PBEsol run on Pd1 Sc2 Zr1 (space group #123), (110) slab, 4.6 Å thick layer finished: work function = 3.4 eV
SevenNet-0 (machine-learned potential) run on Pd2 Sc2 Sn1 (space group #127) finished: elastic constant C44 = 26.38 GPa, Poisson's ratio (Hill average) = 0.400, longitudinal speed of sound in a polycrystal = 4.307 km/s, transverse speed of sound in a polycrystal = 1.759 km/s, elastic Debye temperature = 220.6 K
PET-OMAD-S+D3(BJ) (machine-learned potential) run on ordered In₀.₈₇₅Al₀.₁₂₅P₀.₅As₀.₅ (space group #35), neutral P-on-As antisite defect (P_As) (next to 4 In), 32-atom supercell, referenced to the pure elements finished: defect formation energy = -0.1 eV
LDA run on As4 Mo1 Ta1 (space group #8) finished: density of states within about 0.4 eV of the Fermi level = 0.444 states/eV per atom